Ga3InMg4Sr2N8 (space group #10) by DFT (r2SCAN) => net magnetic moment μ 0.00 Bohr magnetons per atom
Ba2Be2ZrO6 (space group R-3m) by DFT (r2SCAN) => net magnetic moment μ 0.00 Bohr magnetons per atom
TlCdAsSe3 (space group Pmn21) by DFT (r2SCAN) => net magnetic moment μ 0.00 Bohr magnetons per atom
Ba2C7N2 (space group #164) by DFT (r2SCAN) => net magnetic moment μ 0.00 Bohr magnetons per atom
MoLaO4 (space group #15) by r2SCAN+U => net magnetic moment μ 0.00 Bohr magnetons per atom
PtCo8 (space group #139) by DFT (r2SCAN) => net magnetic moment μ 1.72 Bohr magnetons per atom
GaMo2Nb (space group #225) by DFT (r2SCAN) => net magnetic moment μ 0.00 Bohr magnetons per atom
IrSi (space group P213) by DFT (r2SCAN) => net magnetic moment μ 0.00 Bohr magnetons per atom
Zr3N2 (space group #62) by DFT (r2SCAN) => net magnetic moment μ 0.00 Bohr magnetons per atom
MoVNb2Se6 (space group #182) by DFT (r2SCAN) => net magnetic moment μ 0.30 Bohr magnetons per atom
BaZn2P2 (space group P-3m1) by hybrid DFT (HSE06) => net magnetic moment μ 0.00 Bohr magnetons per atom
Sr2MgNiMn4O12 (space group C2/m) by DFT (r2SCAN) (remark: the magnetic order is undecided) => net magnetic moment μ 0.10 Bohr magnetons per atom
Pr16K18Se3S32 (space group #3) by r2SCAN+rVV10 (remark: 4f moments left out) => net magnetic moment μ 0.00 Bohr magnetons per atom
PdTl2As2Se5 (space group #2) by r2SCAN+rVV10 => net magnetic moment μ 0.00 Bohr magnetons per atom
Sn8LiRb4TeI3Br8Cl8 (space group #1) by HSEsol => net magnetic moment μ 0.00 Bohr magnetons per atom
Mg3Ge3Se4S2 (space group #164) by HSE06+D3 => net magnetic moment μ 0.00 Bohr magnetons per atom